Simulation summary

Formula; Space group; Method; Result
rubidium yttrium neptunium selenide (Rb2YNpSe4); P2/m; r2SCAN+rVV10; "distance between the nearest yttrium and selenium atoms 2.89 angstrom; distance between the nearest neptunium and selenium atoms 2.95 angstrom; distance between the nearest rubidium and selenium atoms 3.40 angstrom"
Sc2InSn2; P4/mbm; r²SCAN; "shortest Sn–Sn distance 2.85 angstrom; distance between the nearest scandium and tin atoms 2.95 angstrom; distance between the nearest indium and tin atoms 2.96 angstrom"
CaNi3Al2 intermetallic; P6/mmm; r²SCAN; "distance between the nearest nickel and aluminum atoms 2.41 angstrom; distance between the nearest calcium and aluminum atoms 3.03 angstrom"
lanthanum ruthenium tin nitride (La2Ru2Sn2N); C2/m; r²SCAN; "distance between the nearest ruthenium and nitrogen atoms 1.87 angstrom; distance between the nearest ruthenium and tin atoms 2.66 angstrom; distance between the nearest lanthanum and nitrogen atoms 2.77 angstrom"
cesium lithium plutonium telluride (Cs2Li2PuTe4); C2/m; r2SCAN+rVV10; "distance between the nearest lithium and tellurium atoms 2.76 angstrom; distance between the nearest plutonium and tellurium atoms 3.06 angstrom; distance between the nearest cesium and tellurium atoms 3.84 angstrom"
Y4GaAsSe2; P2/m; r²SCAN; "distance between the nearest yttrium and gallium atoms 2.85 angstrom; distance between the nearest yttrium and arsenic atoms 2.87 angstrom; distance between the nearest yttrium and selenium atoms 2.94 angstrom"
Ba6PdAg2Au intermetallic; P21/c; r²SCAN; "distance between the nearest barium and palladium atoms 3.12 angstrom; distance between the nearest barium and gold atoms 3.22 angstrom; distance between the nearest barium and silver atoms 3.45 angstrom"
Sr2Ni5Cu5; Pmmm; r²SCAN; "shortest Ni–Ni distance 2.39 angstrom; distance between the nearest nickel and copper atoms 2.43 angstrom; distance between the nearest strontium and nickel atoms 2.91 angstrom"
lutetium palladium germanide (LuPdGe); Imm2; r²SCAN; "distance between the nearest palladium and germanium atoms 2.52 angstrom; distance between the nearest lutetium and palladium atoms 2.90 angstrom; distance between the nearest lutetium and germanium atoms 2.93 angstrom"
Y6CoAu2 intermetallic; P21/c; r²SCAN; "distance between the nearest yttrium and cobalt atoms 2.62 angstrom; distance between the nearest yttrium and gold atoms 2.93 angstrom"
lanthanum tin phosphide (La10Sn3P3); P-62m; r²SCAN; "shortest La–La distance 2.99 angstrom; distance between the nearest lanthanum and phosphorus atoms 3.03 angstrom; distance between the nearest lanthanum and tin atoms 3.16 angstrom"
C14H18N2O5; P-1; r2SCAN+rVV10; "distance between the nearest hydrogen and oxygen atoms 0.98 angstrom; distance between the nearest hydrogen and nitrogen atoms 1.02 angstrom; distance between the nearest carbon and hydrogen atoms 1.08 angstrom; distance between the nearest carbon and oxygen atoms 1.23 angstrom; shortest C–C distance 1.36 angstrom"
CaLa5Zn3 intermetallic; P63/mcm; r²SCAN; "distance between the nearest lanthanum and zinc atoms 3.04 angstrom; distance between the nearest calcium and zinc atoms 3.53 angstrom; shortest La–La distance 3.56 angstrom"
CoNiIr2; C2/m; r²SCAN; "distance between the nearest nickel and iridium atoms 2.58 angstrom; distance between the nearest cobalt and iridium atoms 2.59 angstrom"
NaIrCl6; C2/c; r2SCAN+rVV10; "distance between the nearest iridium and chlorine atoms 2.27 angstrom; distance between the nearest sodium and chlorine atoms 2.83 angstrom"
Rb4AsBr; C2/c; r2SCAN+rVV10; "distance between the nearest rubidium and arsenic atoms 3.49 angstrom; distance between the nearest rubidium and bromine atoms 3.50 angstrom"